Calculated properties

monoclinic Ir$_{2}$P$_{3}$N [P2$_{1}$]; SG4; energy of formation -0.36 eV per atom